Au₃VSe₄ (P4̄3m, no. 215), Sb at the Se position, 1 out of 16 by r2SCAN meta-GGA → calculated widest gap near the Fermi level 0.521 eV, calculated gap between filled and empty levels 0.000 eV
ordered AuBr₀.₅I₀.₅ (P4₂cm, no. 101), freestanding sheet, layer number N = 1 by HISS → mean electron effective mass 1.26 electron masses
Ca2NBr (R-3m), neutral N vacancy, 28-atom cell, from the pure elements by PET-OMat-S (machine-learned potential) → formation energy 3.28 eV
Ta₃WCu₄Al₄ (Cm, no. 8), Nb at the Ta position (next to 7 Al, 5 Cu, 1 Ta and 3 W), 1 out of 9 by HISS → density of states within about 0.4 eV of the Fermi level 0.266 states/eV per atom
Cr2CuC (Pmmn) by PBEsol+DMFT → largest lasting moment of a d shell in the paramagnet 0.780 μB, largest instantaneous moment of a d shell 2.153 μB, mass enhancement of the quasiparticles 1.569
LiScPb2O6 (R3), In substituting for Pb (site 1 of 2), 12.5% In by TASK → net spin moment of the cell 1 μB, largest spin moment on one atom 0.130 μB
Ca₃Cu₂Al₇ (C2/m, no. 12), Fe at the Cu position, 1 out of 6 by v2-sregTM → density of states within about 0.4 eV of the Fermi level 0.438 states/eV per atom, spin polarisation near the Fermi level -9.37 %, net spin moment of the cell 2.201 μB, largest spin moment on one atom 2.081 μB
PbSn₂SSe₂ (I4/mmm, no. 139), neutral Sn monovacancy, 30-atom supercell by r2SCAN meta-GGA (remark: doubtful: the cells may differ in a second way, such as a distortion that only some of them made, so their differences needn't come from the stated change) → largest shift of a host atom 0.212 Å
Ag₂O₃ (Fdd2, no. 43), Se at the Ag position, dopant: Se, 12.5% by r2SCAN meta-GGA → lattice constant a 10.54 Å, lattice constant b 12.98 Å, lattice constant c 3.745 Å, mean distance from the doped site to its 4 nearest neighbours 1.882 Å, change in volume per atom 2.012 %
Mg4NbSbAs6 (Cm) by HLE17 → hole mass (harmonic mean over directions) 1.151 m_e, median energy of the optical transitions 2.909 eV
MgPb₂SnTe₄ (P2/m, no. 10), neutral Pb monovacancy (site 2 of 2), 32-atom host supercell, chemical potentials taken from the elemental phases by HSE06 hybrid DFT (remark: doubtful: it includes the strain energy of another functional's geometry) → formation energy 1.44 eV
Sr₂VN₃(0 0 1) surface (C2/c, no. 15), 18.3 Å thick by r2SCAN meta-GGA → ionization potential 3.98 eV
VNiGa (P6̄m2, no. 187), Si at the Ga position, 1 out of 12 by r2SCAN meta-GGA → substitution energy -0.66 eV
Cs₃H₂F (I4/mmm, no. 139) by TM → hole mass (harmonic mean over directions) 0.966 m_e
CuBiO3 (P21/c), (001) surface, 12.6 Å film by HISS → ionization potential 6.75 eV
LuVO4, (001) film, about 8 Å thick (on the ordered crystal's own axes), with Se for the outermost O by HSE12s → calculated band gap 0.00 eV